Calculated properties

rev-vdW-DF2 gives an ordered monolayer of the alcohol C12H26O (R-OH → RO* + ½ H2, R = dodecyl) on (0001) face of bare ruthenium (molecular coverage 5.29 nm⁻², 1 per periodic cell) (remark: this kind of calculation missed its lab check) a monolayer thickness d between the uppermost atoms of the uncoated substrate and of the molecules, neglecting H of 16.7 angstrom. rev-vdW-DF2 predicts that an ordered monolayer of the sulfonic acid C8H18O3S (R-SO3H → RSO3* + H*, R = octyl, H* on a surface anion) on (-111) face of bare monoclinic ZrO2 (molecular coverage 4.51 nm⁻², 2 per periodic cell) (remark: this kind of calculation missed its lab check) has a monolayer thickness d between the uppermost atoms of the uncoated substrate and of the molecules, neglecting H of 10.6 angstrom. rev-vdW-DF2 gives an ordered monolayer of the phosphonic acid C10H6F17O3P (R-PO(OH)2 → RPO3H* + H*, R = 1H,1H,2H,2H-perfluorodecyl, H* on a surface anion) on unmodified Cu2O (111) surface (molecular coverage 2.15 nm⁻², 2 per periodic cell) (remark: this kind of calculation missed its lab check; a non-stoichiometric surface may be more stable; a proton has passed between the heads, so the equation gives their average form; includes a rearrangement of the surface) a monolayer thickness d between the uppermost atoms of the uncoated substrate and of the molecules, neglecting H of 10.5 angstrom. rev-vdW-DF2 predicts that an ordered monolayer of the phosphonic acid C18H39O3P (R-PO(OH)2 → RPO3H* + H*, R = octadecyl, H* on a surface anion) on bare wurtzite ZnO(10-10) (molecular coverage 2.39 nm⁻², 2 per periodic cell) (remark: this kind of calculation missed its lab check; protons moved, so the layer isn't quite the equation's product) has a monolayer thickness d between the uppermost atoms of the uncoated substrate and of the molecules, neglecting H of 13.3 angstrom. rev-vdW-DF2 predicts that an ordered monolayer of the thiol C4H10S (R-SH → RS* + H*, R = butyl, H* on a surface anion) on pristine anatase TiO2(101) (molecular coverage 2.58 nm⁻², 1 per periodic cell) (remark: this kind of calculation missed its lab check; protons moved, so the layer isn't quite the equation's product) has a monolayer thickness d between the uppermost atoms of the uncoated substrate and of the molecules, neglecting H of 3.7 angstrom. rev-vdW-DF2 gives an ordered monolayer of the carboxylic acid C13H10O2 (R-COOH → RCOO* + H*, R = biphenyl-4-yl, H* on a surface anion) on clean alpha-Al2O3 (0001) (molecular coverage 3.41 nm⁻², 2 per periodic cell) (remark: this kind of calculation missed its lab check) a monolayer thickness d between the uppermost atoms of the uncoated substrate and of the molecules, neglecting H of 9.9 angstrom. rev-vdW-DF2 gives an ordered monolayer of the phosphonic acid C8H19O3P (R-PO(OH)2 → RPO3* + H2, R = octyl) on (111) face of bare gold (molecular coverage 3.43 nm⁻², 1 per periodic cell) (remark: this kind of calculation missed its lab check; without the herringbone reconstruction) a monolayer thickness d between the uppermost atoms of the uncoated substrate and of the molecules, neglecting H of 9.8 angstrom. rev-vdW-DF2 predicts that an ordered monolayer of the silanetriol C11H24O3Si (O-H* + R-Si(OH)3 → O-Si(OH)2R* + H2O, R = undec-10-enyl) on α-cristobalite SiO2(101) with 4.9 single silanols per nm² (4.9 molecules per nm², 2 per cell) (remark: this kind of calculation missed its lab check; the silanes aren't cross-linked) has a monolayer thickness d between the uppermost atoms of the uncoated substrate and of the molecules, neglecting H of 14.4 angstrom. rev-vdW-DF2 gives an ordered monolayer of the phosphonic acid C12H27O3P (R-PO(OH)2 → RPO3* + H2, R = dodecyl) on (110) face of bare tungsten (molecular coverage 3.54 nm⁻², 1 per periodic cell) (remark: this kind of calculation missed its lab check) a monolayer thickness d between the uppermost atoms of the uncoated substrate and of the molecules, neglecting H of 12.8 angstrom. rev-vdW-DF2 predicts that an ordered monolayer of the phosphonic acid C8H19O3P (R-PO(OH)2 → RPO3* + H2, R = octyl) on (111) face of bare copper (molecular coverage 5.21 nm⁻², 2 per periodic cell) (remark: this kind of calculation missed its lab check; includes a rearrangement of the surface) has a monolayer thickness d between the uppermost atoms of the uncoated substrate and of the molecules, neglecting H of 12.0 angstrom. rev-vdW-DF2 predicts that an ordered monolayer of the phosphonic acid C12H11O3P (R-PO(OH)2 → RPO3H* + H*, R = biphenyl-4-yl, H* on a surface anion) on (001) face of bare monoclinic HfO2 (molecular coverage 3.79 nm⁻², 2 per periodic cell) (remark: this kind of calculation missed its lab check; includes a rearrangement of the surface) has a monolayer thickness d between the uppermost atoms of the uncoated substrate and of the molecules, neglecting H of 8.9 angstrom. rev-vdW-DF2 predicts that an ordered monolayer of the phosphonic acid C4H11O3P (R-PO(OH)2 → RPO3* + H2, R = butyl) on (0001) face of bare cobalt (molecular coverage 3.81 nm⁻², 1 per periodic cell) (remark: this kind of calculation missed its lab check) has a monolayer thickness d between the uppermost atoms of the uncoated substrate and of the molecules, neglecting H of 6.5 angstrom. rev-vdW-DF2 gives an ordered monolayer of the alkyne C6H10 (R-C≡CH → RCC* + ½ H2, R = butyl) on (110) face of bare molybdenum (molecular coverage 4.09 nm⁻², 2 per periodic cell) (remark: this kind of calculation missed its lab check) a monolayer thickness d between the uppermost atoms of the uncoated substrate and of the molecules, neglecting H of 5.9 angstrom. rev-vdW-DF2 gives an ordered monolayer of the phosphonic acid C8H19O3P (R-PO(OH)2 → RPO3H* + ½ H2, R = octyl) on (111) face of bare silver (molecular coverage 3.47 nm⁻², 1 per periodic cell) (remark: this kind of calculation missed its lab check) a monolayer thickness d between the uppermost atoms of the uncoated substrate and of the molecules, neglecting H of 9.3 angstrom. rev-vdW-DF2 predicts that an ordered monolayer of the phosphonic acid C6H7O3P (R-PO(OH)2 → RPO3* + H2, R = phenyl) on unmodified TiN (100) surface (molecular coverage 3.2 nm⁻², 2 per periodic cell) (remark: this kind of calculation missed its lab check) has a monolayer thickness d between the uppermost atoms of the uncoated substrate and of the molecules, neglecting H of 7.0 angstrom. rev-vdW-DF2 predicts that an ordered monolayer of the phosphonic acid C10H6F17O3P (R-PO(OH)2 → RPO3H* + H*, R = 1H,1H,2H,2H-perfluorodecyl, H* on a surface anion) on bare monoclinic WO3(001) (3.69 molecules per nm², 2 per cell) (remark: this kind of calculation missed its lab check; protons moved, so the layer isn't quite the equation's product) has a monolayer thickness d between the uppermost atoms of the uncoated substrate and of the molecules, neglecting H of 14.9 angstrom. rev-vdW-DF2 predicts that an ordered monolayer of the alkyne C14H26 (Si-H* + R-C≡CH → Si-CH=CHR*, R = dodecyl) on (111)-oriented silicon passivated with one hydrogen atom on each topmost atom (molecular coverage 5.21 nm⁻², 2 per periodic cell) (remark: this kind of calculation missed its lab check) has a monolayer thickness d between the uppermost atoms of the uncoated substrate and of the molecules, neglecting H of 14.6 angstrom. rev-vdW-DF2 predicts that an ordered monolayer of the thiol C8H18S (R-SH → RS* + H*, R = octyl, H* on a surface anion) on bare rutile SnO2(110) (molecular coverage 2.33 nm⁻², 1 per periodic cell) (remark: this kind of calculation missed its lab check; sensitive to the slab's thickness) has a monolayer thickness d between the uppermost atoms of the uncoated substrate and of the molecules, neglecting H of 5.5 angstrom. rev-vdW-DF2 gives an ordered monolayer of the thiol C12H10S (R-SH → RS* + ½ H2, R = biphenyl-4-yl) on bare Pt(111) (3.75 molecules per nm², 1 per cell) (remark: this kind of calculation missed its lab check) a monolayer thickness d between the uppermost atoms of the uncoated substrate and of the molecules, neglecting H of 8.3 angstrom.